Calculated properties

Within DFT-HSE06, a Ge dangling bond (backed by three Si) near the interface of SiO2 on relaxed Si0.75Ge0.25(001) (0.6 Å into the Si0.75Ge0.25 from interface 2) (remark: one site in one model) is found to have a total spin moment in charge state +1 of 0.00 μB, a length of the shortest bond formed by the Ge atom, with Si, charge state +1 of 2.366 Å and an IAO partial charge on Ge (charge state +1) of 0.16 e.
A Si atom (bonded to 1 H at 1.60 Å and 3 Si at 2.32 to 2.33 Å; bonded to the added H; 8.7 Å into the Si from the interface) at interstitial H (charge +1; 8.1 Å into the Si from the interface) in a stack of Si(001)–SiO₂ interface subjected to a biaxial compression of 1.5% was studied in DFT-HSE06 (remark: one small model of the interface), where its IAO partial charge on Si in the ground state equals 0.22 e.
Within r2SCAN on r2SCAN+rVV10 geometries, one H2O molecule in silicon-rich amorphous SiN:H network in which H makes up 13% of the atoms (Si₅₂N₅₆H₁₆ cell) (remark: not checked against measurements; the glass is a bond-switching model; for the intact gas, which may also react with the glass) is found to have an incorporation energy at the lowest-energy site (relative to the isolated gas species, negative if bound, median of 5 supercells) of -0.39 eV.
H incorporated interstitially just under the mixed Ni–Si termination of NiSi(111) (axes b < a < c, 1.3 H atoms/nm², most stable site 2.15 to 4.3 Å deep) was studied in RPBE on rescaled rev-vdW-DF2 geometries (remark: the same calculation in rev-vdW-DF2 missed its lab check on pure metals), where its reaction energy ΔE for 1/2 H₂(g) → absorbed H (ΔE < 0 exothermic) equals 0.96 eV and its energy relative to the adsorbed state H* equals 1.50 eV.
The reaction O-H* + Ru(tmm)(CO)3 → O-Ru(CO)3(tmm·H)* (Ru(tmm)(CO)3 = tricarbonyl(trimethylenemethane)ruthenium) at a full inhibitor layer of 3-hexyne (bound by hexyne + H* → C6H11*; 2.5 per nm²), less one molecule per cell, on non-crystalline HfO₂ with 6.7 surface OH groups per square nanometer (1.19 nm² supercell, gas pressure 10 Pa) was studied in transition-state theory on r2SCAN+rVV10 (remark: not checked against measurements; from a constrained structure, not a true saddle; one patch of a glass that a learned potential made; the true top may be higher; with estimated vibrations), where its Arrhenius activation energy of the reaction from the adsorbed state at 250 °C equals 1.35 eV, its log10 of the pre-exponential factor for the reaction from the adsorbed state in s⁻¹ at 250 °C equals 11.9, its lg(k/s⁻¹) for the reaction starting from the adsorbed state, 250 °C equals -1.1, its log10 of the backward rate constant (s⁻¹) at 250 °C equals 5.2 and its log10(r_fwd / s⁻¹) per site at 250 °C, reverse reaction neglected equals -8.0.
a V_O with two trapped H atoms in a-InGaZnO₄ quenched at 3 K/ps (average over sites) was studied in HSE06 + transition-state theory with r2SCAN prefactors (remark: a learned potential made the glass; not checked against measurements; in r2SCAN it would probably ionise first at some sites), where its log10 of the per-second rate, lowest barrier, for 2 M–H → H₂ at charge 0 and 100 °C equals -2.6, its log10 of the per-second rate, lowest barrier, for 2 M–H → H₂ at charge 0 and 250 °C equals 1.9 and its log10 of the per-second rate, lowest barrier, for 2 M–H → H₂ at charge 0 and 400 °C equals 4.5.
Within harmonic transition-state theory on optB88-vdW//rev-vdW-DF2, CH₂NCH₂* → CH₂N* + CH₂* over the Si-terminated (011) facet of PtSi (b < a < c) (remark: the same calculation in rev-vdW-DF2 missed its lab check on barriers) is found to have a log10 kf(200 °C) in s⁻¹ of 5.1, a log10 kf(300 °C) in s⁻¹ of 6.6, a log10 kf(400 °C) in s⁻¹ of 7.7 and a log10 of the backward rate constant in site⁻¹ s⁻¹ at 300 °C and unit coverages of 5.1.
A vacancy of Al in theta-Al2O3 in C2/m (charge +1, spin 1, on the Al site with 4 O at a mean 1.77 Å, about C1 symmetry, nucleus: O with 2 Al at 1.89 to 1.90 Å, with the most spin) was studied in DFT-HSE06 (remark: the state is in doubt), where its ¹⁷O A_iso equals -23.7 MHz, its anisotropic ¹⁷O hyperfine coupling constant b (A∥ = a + 2b) equals -66.8 MHz, its oxygen-17 quadrupole coupling constant (QCC) equals -15.6 MHz, its ηQ equals 0.22, its spin density integrated over the atom's Voronoi cell equals 0.905 electrons and its s-orbital spin population in the atom's PAW sphere equals 0.013 electrons.
wurtzite Ga₀.₇₅Sc₀.₂₅N doped with 16.7% Al on the cation sites (fully relaxed, one Ga₂₈Sc₁₂Al₈N₄₈ SQS, uniform switching through the layered hexagonal (P6_3/mmc) structure) was studied in r2SCAN+rVV10, where its volume per cation site at the transition state equals 22.62 Å3, its transition-state c/a ratio equals 1.317 and its calculated bandgap energy (at the transition state) equals 2.25 eV.
Within r2SCAN + T-matrix and Boltzmann transport, cobalt incorporated on the gallium sublattice (Co(Ga)) in monoclinic gallia (1 × 10²⁰ charge-neutral defects per cm³ on octahedral gallium sites) (remark: this method missed its lab check; the longest shear waves are probably too slow) is found to have a mean inverse phonon lifetime at 1 THz from the defect mass difference alone of 0.0019 ns⁻¹.
Within DFT-r2SCAN, m-phase HfO₂ (P21/c) with a silicon content of 3.12% of all cations (unstressed, disorder represented by a single Hf₃₁SiO₆₄ quasirandom cell) (remark: not checked against measurements) is found to have an energy difference from the polar Pca2_1 phase, E − E(Pca2_1) of -59.4 meV per formula unit.
An In atom (bonded to 5 O at 2.09 to 2.17 Å) in a-InGaO (In:Ga = 1:1) (pristine, quenched model 4) was studied in HSE06 on r2SCAN geometries (remark: such values missed their lab check, which had only other elements; a learned potential made the glass), where its ¹¹⁵In quadrupole coupling C_Q (eQV_zz/h) equals 268 MHz.
gaseous SnH2(NMe2)2 (name: bis(dimethylamido)dihydridotin) was studied in binary-encounter-Bethe (BEB) theory on Hartree-Fock orbitals with an ωB97M-V threshold (remark: not checked against measurements), where its σ_ion (total, electron impact, 50 eV) equals 19.0 Å², its σ_ion (total, electron impact, 70 eV) equals 20.1 Å², its σ_ion (total, electron impact, 100 eV) equals 19.4 Å², its σ_ion (total, electron impact, 200 eV) equals 15.3 Å², its σ_ion (total, electron impact, 500 eV) equals 8.87 Å² and its σ_ion (total, electron impact, 1000 eV) equals 5.35 Å².
Within DFT-r2SCAN, an excess Sb atom in non-crystalline Si₂N₂O (net charge 0, mean of per-cell minimum-energy sites) (remark: not checked against measurements; a learned potential made the glass; the guest binds to a flaw of the glass in some cells; the glass settled further in some cells) is found to have an incorporation energy with respect to bulk Sb of 2.59 eV and a dissolution energy with respect to a free Sb atom of 0.05 eV.
ScCp3 adsorbed on Al/Sc-terminated Al3Sc(111) was studied in rev-vdW-DF2, where its zero-point energy change on adsorption (ΔZPE) equals 0 eV, its Bader charge on the adsorbate (net) equals -0.20 e, its ΔΦ upon adsorption (1 adsorbate per 2.03 nm²) equals -1.04 eV and its highest harmonic vibrational frequency of the adsorbate equals 3161 cm^-1.
A magnesium–vacancy defect pair (Mg(Si)–Vac(N)) in β-trisilicon tetranitride (lowest-energy structure taken separately for each charge) was studied in DFT-r2SCAN (remark: the supercell may bias an open shell's anisotropy; not checked against measurements), where its biaxial strain coefficient of the formation energy ((001) plane, tensile strain positive) in charge state -2, Fermi energy at the valence-band maximum equals -169 meV/%, its lowest slope of formation energy vs. tensile strain among defect orientations, uniaxial stress along [100], charge -2, Fermi level at the valence band maximum equals -130 meV/% and its formation energy change per unit tensile strain under [100] uniaxial stress, highest value over orientations, q = -2, EF at the valence band maximum equals 9 meV/%.
Within r2SCAN+rVV10//rev-vdW-DF2, the reaction (MeCp)* + O* → cyclo[C(CH2)CHCHCHCH]* + OH* on Rh(211) (remark: not checked against measurements; the slab's lower magnetic state isn't used) is found to have an energy change of the surface reaction, each species adsorbed on its own of -0.56 eV.
Within r2SCAN on HSE06 geometries, N on C's site next to interstitial N in 4H-SiC in P63mc (4H polytype, charge +1, spin 1/2, on the quasi-cubic site of C, about Cs symmetry, nucleus: C with 4 Si at 1.86 to 1.89 Å, 2.83 Å from the atom with the most spin, mean of 2 alike) is found to have a spin density integrated over the atom's Voronoi cell of 0.025 electrons.
the reaction CH2C(O)CHNCHO* → OCHNCHCO* + CH2* on Cu(111) was studied in r2SCAN+rVV10//rev-vdW-DF2 (remark: the same calculation in rev-vdW-DF2 missed its lab check; the top lies below the separated reactants or products), where its activation barrier relative to the adsorbed reactant equals 1.39 eV.
Within rev-vdW-DF2, the reaction cyclo[CH2CH2CHCHCH]* → CpH* + H* on Si/Ti-terminated C54-TiSi2(131) (axes a < b < c) (remark: this method missed its lab check) is found to have an activation barrier relative to the adsorbed reactant of 0.45 eV.
Within rev-vdW-DF2//r2SCAN+rVV10, B₂H₆ on the dehydroxylated, siloxane-bridged α-quartz SiO₂(0001) surface (not dissociated, surface concentration 0.70E14 cm-2) (remark: not checked against measurements) is found to have an E_ads (negative for stable adsorption) of -0.24 eV.
Within DFT (LDA), monoclinic (P21/c) HfO2 with N on 3.12% of the anion sites and compensating vacancies on 1.56% of the O sites (clamped to the polar phase's (111) plane at 0% biaxial strain, in its own lowest orientation, Hf32O61N2 cell) (remark: not checked against measurements; the monoclinic phase is strongly distorted) is found to have an average low-frequency dielectric constant at constant strain of 22.5, a static relative permittivity perpendicular to the film, strain fixed, long axis ~55° and twofold axis ~55° from the normal, normal in its acute angle of 20.9, a direction-averaged optical permittivity of 5.06, a smallest principal static relative permittivity, strain-clamped of 15.8, an intermediate principal value of the clamped static dielectric tensor of 22.2 and a largest principal static relative permittivity ε^S of 29.6.
Within LDA on r2SCAN+rVV10 geometries, a free-standing (111) film of 5 cation layers cut from polar orthorhombic (Pca21) Hf0.5Zr0.5O2 (polar axis c, Hf and Zr in alternate planes, with 1 × (O replaced by N on the positive face and H⁺ added on the negative face) per 45 Å² cell) (remark: not checked against measurements; sensitive to the arrangement of H) is found to have a vacuum level of the positively polarized surface relative to the negatively polarized surface of 0.69 eV.
The C_i-O_Ir defect pair (O off-center) in iridium in Fm3̄m (pair at 1.30 Å in a cell of 108 lattice sites, no bridging host atoms, 4 Ir in the first shell of C, 8 in that of O) was studied in PBEsol on rescaled r2SCAN geometries (remark: not checked against measurements; may include binding to the vacancy beside O; the interaction reaches far, so further shells and periodic images may matter), where its binding energy Eb (positive values indicate an attractive interaction) equals 1.383 eV.